Calculated properties

Ir on Zn's site in zinc-blende ZnSe (space group F-43m) was studied in hybrid DFT (HSE06) (remark: spin-orbit coupling matters here, and is left out; less sure for a partly filled d or f shell; a charge may not be stable; the host's gap may be too narrow), where its transition level above valence band (+2/+1) equals 0.18 eV and its transition level below conduction band (+2/+1) equals 2.24 eV. The Be–vacancy complex (Be_Ga–v_Sb) in zinc-blende gallium antimonide (charge 0, Cs symmetry, local vibrational mode: the highest of 3) was studied in RPBE at r²SCAN's lattice, where its harmonic wavenumber (64-site cell, one k-point) equals 533 cm-1. a freestanding (011)-oriented Hf₀.₅Zr₀.₅O₂ thin film 8 cation layers thick, cut from the ferroelectric orthorhombic Pca2_1 phase (alternating hafnium and zirconium planes, polar direction c, 1 by 2 cell of area 75 Å² in which the positive face gains 3 OH⁻ and the negative face gains 3 H⁺) was studied in r²SCAN on r²SCAN+rVV10 geometries (remark: not checked against measurements; it may have no barrier to the lower form; sensitive to the arrangement of H; only metastable), where its vacuum level at the polarization's positive face minus that at its negative face equals -0.18 eV. Within HSE06 ΔSCF, an Al atom (bonded to 4 O at 1.71 to 1.83 Å; 3.0 Å from the defect's centre; 5.4 Å into the amorphous Al2O3 from the interface) at an O vacancy (charge 0; 5.2 Å into the amorphous Al2O3 from the interface) in a stack of amorphous Al₂O₃/amorphous SiO₂ heterostructure (remark: atoms' shifts narrowly missed their lab check; one small model of the interface; the frozen core made Al's shifts 12% off in test molecules) is found to have a core-level Al 2p binding-energy shift (relative to the same atom without the defect) of -0.21 eV.